First-principles data

melt-quenched amorphous InGaZnO$_4$ (quench rate 3 K/ps), 96 O atoms, non-defective cell, melt-quench realization 2
functional: r²SCAN
remark: not checked against measurements; a learned potential made the glass
average initial-state chemical shift in O 1s binding energy for the 6 atoms coordinated to 2 In and 2 Zn, with respect to the mean over all oxygen atoms: 0.01 eV
site-averaged O 1s binding energy shift ΔE$_B$ neglecting final-state effects for the 3 atoms with a first coordination shell of 3 In, relative to the overall O average: -0.57 eV
average initial-state chemical shift in O 1s binding energy for the 5 atoms coordinated to 3 In and 1 Ga, with respect to the mean over all oxygen atoms: 0.17 eV
average initial-state chemical shift in O 1s binding energy for the 4 atoms coordinated to 3 In and 1 Zn, with respect to the mean over all oxygen atoms: 0.17 eV
average initial-state chemical shift in O 1s binding energy for the 9 atoms coordinated to 1 In and 2 Ga, with respect to the mean over all oxygen atoms: -0.01 eV
mean initial-state O 1s BE shift from the all-site mean for the 3 sites with 1 In, 2 Ga and 1 Zn nearest neighbours: 0.19 eV